Computed values

r2SCAN+rVV10 with HSE06 band edges gives the Se<sub>i</sub> defect in As<sub>2</sub>Se<sub>3</sub> [C2/m] (at the allowed chemical potentials that minimize its formation energy) (remark: further charges may be stable) a formation energy at the VBM for charge state +2 of 1.35 eV, a formation energy at the VBM for charge state +1 of 1.41 eV and a formation energy at the VBM for charge state 0 of 1.54 eV.
r2SCAN with HSE06 band edges gives the V<sub>Y</sub> defect in delafossite YCuO<sub>2</sub> [R-3m] (at the allowed chemical potentials that minimize its formation energy) (remark: further charges may be stable) a formation energy at the VBM for charge state -2 of 5.95 eV and a formation energy at the VBM for charge state -3 of 7.44 eV.
r2SCAN with HSE06 band edges gives P vacancy in MnP4 [Cc] (site 4a at 0.29 0.06 0.52, in the growth that favours it most) (remark: further charges may be stable) a formation energy at the VBM for charge state 0 of 2.64 eV, a formation energy at the VBM for charge state -1 of 3.65 eV, a formation energy at the VBM for charge state -2 of 4.82 eV and a formation energy at the VBM for charge state -3 of 6.40 eV.
r2SCAN with HSE06 band edges gives the Te<sub>Sb</sub> defect in iridium antimonide IrSb<sub>2</sub> [P2<sub>1</sub>/c] (Wyckoff site 4e at 0.16, 0.64, 0.32, growth conditions giving the lowest defect formation energy) (remark: further charges may be stable) a formation energy at the VBM for charge state +1 of -0.02 eV, a formation energy at the VBM for charge state 0 of 0.62 eV and a formation energy at the VBM for charge state -1 of 1.09 eV.
r2SCAN+rVV10 with HSE06 band edges gives the Cl<sub>S</sub> defect in cesium copper sulfide CsCuS<sub>4</sub> [P2<sub>1</sub>2<sub>1</sub>2<sub>1</sub>] (Wyckoff position 4a at (0.18, 0.9, 0.1), chemical potentials most favourable to the defect) a formation energy at the VBM for charge state +1 of 0.65 eV, a formation energy at the VBM for charge state 0 of 1.39 eV and a formation energy at the VBM for charge state -1 of 2.79 eV.
r2SCAN with HSE06 band edges predicts that the Mg<sub>La</sub> defect in La<sub>3</sub>SbO<sub>3</sub> [C2/m] (Wyckoff 4i, x = 0.13, y = 0, z = 0.9, growth conditions giving the defect its lowest formation energy) (remark: further charges may be stable) has a formation energy at the VBM for charge state -1 of 1.54 eV.
r2SCAN with HSE06 band edges gives the V<sub>S</sub> defect in CdZn<sub>4</sub>Se<sub>4</sub>S [Imm2] (at the allowed chemical potentials that minimize its formation energy) (remark: further charges may be stable) a formation energy at the VBM for charge state +2 of -0.62 eV, a formation energy at the VBM for charge state +1 of 0.62 eV and a formation energy at the VBM for charge state 0 of 1.17 eV.
r2SCAN+rVV10 with HSE06 band edges gives the Sb<sub>Sn</sub> defect in strontium tin sulfide Sr<sub>2</sub>SnS<sub>4</sub> [Ama2] (at the allowed chemical potentials that minimize its formation energy) (remark: further charges may be stable) a formation energy at the VBM for charge state +1 of -1.13 eV, a formation energy at the VBM for charge state 0 of 1.06 eV and a formation energy at the VBM for charge state -1 of 3.17 eV.
r2SCAN with HSE06 band edges gives interstitial H in SrTiO3 [R-3c] (in the growth that favours it most) (remark: By its imaginary polar vibration the perfect crystal would distort at 0 K, and these numbers are for the undistorted form) a formation energy at the VBM for charge state +1 of -1.22 eV and a formation energy at the VBM for charge state 0 of 2.18 eV.
r2SCAN with HSE06 band edges gives the N<sub>O</sub> defect in barium titanium oxide BaTi<sub>5</sub>O<sub>11</sub> [P2<sub>1</sub>/c] (Wyckoff site 4e at 0.48, 0.24, 0.24, growth conditions giving the lowest defect formation energy) (remark: further charges may be stable) a formation energy at the VBM for charge state +3 of -3.62 eV, a formation energy at the VBM for charge state +2 of -1.74 eV, a formation energy at the VBM for charge state +1 of 0.21 eV, a formation energy at the VBM for charge state 0 of 2.41 eV and a formation energy at the VBM for charge state -1 of 4.34 eV.
r2SCAN+rVV10 with HSE06 band edges predicts that N on Se's site in trigonal Se [P3121] (in the growth that favours it most) has a formation energy at the VBM for charge state +1 of 3.37 eV, a formation energy at the VBM for charge state 0 of 3.56 eV and a formation energy at the VBM for charge state -1 of 4.16 eV.
r2SCAN+rVV10 with HSE06 band edges gives the V<sub>Se</sub> defect in cesium tin selenide CsSnSe<sub>3</sub> [P-1] (Wyckoff 2i, x = 0.19, y = 0.62, z = 0.61, growth conditions giving the defect its lowest formation energy) (remark: further charges may be stable; From another starting structure this defect rearranged the whole cell, so a lower form exists, its energies are upper limits, and its levels may be wrong) a formation energy at the VBM for charge state +2 of -0.52 eV, a formation energy at the VBM for charge state 0 of 0.85 eV, a formation energy at the VBM for charge state -1 of 2.44 eV and a formation energy at the VBM for charge state -2 of 4.11 eV.